Calculated properties

r2SCAN run on amorphous InGaZnO4 of low density (5.24 g/cm³), O atom (bonded to 1 In, 1 Ga and 1 Zn; 3.05 Å from the defect) at interstitial H (charge -1; as a hydroxyl; nearest metals Ga at 2.4 Å, Zn at 2.5 Å, Ga at 3.1 Å, Ga at 3.6 Å and Zn at 3.6 Å) (remark: such values missed their lab check; a learned potential made the glass; it may ionize in a larger cell; metals trap two of the electrons, and in HSE06 such forms are almost never as stable as charge +1; includes a lasting rearrangement of the glass) finished: quadrupole coupling C_Q of ¹⁷O = 5.58 MHz, field-gradient asymmetry η = 0.28